{"formula": "Ba2 Mg1 O6 Ta1 (311)", "sg": "Fm-3m, no. 225", "xc": "r2SCAN", "surface energy [J/m2]": 0.91}
{"formula": "Fe3 Ga1 Mn1 (10-3)", "sg": "P2₁/m, no. 11", "xc": "r2SCAN", "surface energy [J/m2]": 1.90}
{"formula": "TlBi", "sg": "Pm-3m", "case": "(211) surface", "xc": "r2SCAN", "remark": "perhaps lowered by a distortion", "surface energy [J/m2]": 0.10}
{"formula": "C2 Mo1 N1 Ti2 (10-14)", "sg": "R-3m, no. 166", "xc": "r2SCAN", "surface energy [J/m2]": 2.38}
{"formula": "Cs4 Se4 V1 (110)", "sg": "P-42₁c, no. 114", "xc": "r2SCAN", "remark": "may be polar", "surface energy [J/m2]": 0.22}
{"formula": "Co7Ni8Ga", "sg": "I4/mmm", "case": "(111) surface", "xc": "r2SCAN", "surface energy [J/m2]": 2.12}
{"formula": "Be1 Ru4 Si1 Ti2 (211)", "sg": "I4₁/amd, no. 141", "xc": "r2SCAN", "surface energy [J/m2]": 2.65}
{"formula": "Pb3Sb4O9", "sg": "R3", "case": "(10-11) surface", "xc": "r2SCAN", "remark": "may be polar", "surface energy [J/m2]": 0.44}
{"formula": "GaAlN2", "sg": "R3m", "case": "(11-20) surface", "xc": "r2SCAN", "surface energy [J/m2]": 2.24}
{"formula": "B6 Sc2 Ta1 (21-31)", "sg": "P6/mmm, no. 191", "xc": "r2SCAN", "surface energy [J/m2]": 3.11}
{"formula": "B4 Mo1 Os1 (011)", "sg": "Pmma, no. 51", "xc": "r2SCAN", "surface energy [J/m2]": 3.03}
{"formula": "Al3 Zn1 (221)", "sg": "Pm-3m, no. 221", "xc": "r2SCAN", "surface energy [J/m2]": 0.91}
{"formula": "Hg3 O12 Sr1 Ti4 (611)", "sg": "Im-3, no. 204", "xc": "r2SCAN", "surface energy [J/m2]": 1.11}
{"formula": "Cl1 Na4 (01-15)", "sg": "R-3m, no. 166", "xc": "r2SCAN", "surface energy [J/m2]": 0.19}
{"formula": "As1 P1 Ru1 (001)", "sg": "Pmn2₁, no. 31", "xc": "r2SCAN", "surface energy [J/m2]": 1.57}
{"formula": "Be10 N2 O7 (11-20)", "sg": "P3m1, no. 156", "xc": "r2SCAN", "surface energy [J/m2]": 1.64}
{"formula": "Ge2 Lu1 O7 Rb3 (0001)", "sg": "P6₃/mmc, no. 194", "xc": "r2SCAN", "surface energy [J/m2]": 0.86}
{"formula": "Sr21La6O26", "sg": "Immm", "case": "(211) surface", "xc": "r2SCAN", "remark": "perhaps lowered by a distortion", "surface energy [J/m2]": 0.76}
{"formula": "Cl6 K1 Na1 Sn2 (11-23)", "sg": "R3, no. 146", "xc": "r²SCAN+rVV10", "remark": "perhaps lowered by a distortion", "surface energy [J/m2]": 0.21}
{"formula": "Dy2YPbB", "sg": "P4/mmm", "case": "(101) surface", "xc": "r2SCAN", "surface energy [J/m2]": 1.32}
{"formula": "As8 Be2 Ga3 In1 Sn2 (11-1)", "sg": "P2, no. 3", "xc": "r2SCAN", "remark": "may be polar", "surface energy [J/m2]": 0.85}
{"formula": "Bi1 In2 La2 Sb3 (001)", "sg": "Pm, no. 6", "xc": "r²SCAN+rVV10", "surface energy [J/m2]": 0.80}
{"formula": "Ba3 Sb2 (001)", "sg": "Fddd, no. 70", "xc": "r2SCAN", "surface energy [J/m2]": 0.32}
{"formula": "As1 Co3 Ge2 Mn3 (11-21)", "sg": "P-62m, no. 189", "xc": "r2SCAN", "surface energy [J/m2]": 1.25}
{"formula": "W2OsN", "sg": "P-6m2", "case": "(10-11) surface", "xc": "r2SCAN", "surface energy [J/m2]": 3.00}
{"formula": "Be1 Ir2 Pt6 Si3 (110)", "sg": "Cmmm, no. 65", "xc": "r2SCAN", "surface energy [J/m2]": 1.97}
{"formula": "Ge2 Pb1 Sn1 Te4 (201)", "sg": "Cm, no. 8", "xc": "r²SCAN+rVV10", "surface energy [J/m2]": 0.39}
{"formula": "Cs1 F9 Na1 O2 Y3 (010)", "sg": "Ama2, no. 40", "xc": "r²SCAN+rVV10", "surface energy [J/m2]": 0.76}
{"formula": "B12 Ho1 (100)", "sg": "Fm-3m, no. 225", "xc": "r2SCAN", "surface energy [J/m2]": 2.73}
{"formula": "Sb2 Si1 Ti5 (100)", "sg": "I4/mcm, no. 140", "xc": "r2SCAN", "surface energy [J/m2]": 1.48}
{"formula": "Na4Tl4Al6Si6O24BrF", "sg": "R3", "case": "(02-21) surface", "xc": "r2SCAN", "surface energy [J/m2]": 1.08}
{"formula": "Ge2 V1 (11-21)", "sg": "P6₂22, no. 180", "xc": "r2SCAN", "surface energy [J/m2]": 1.22}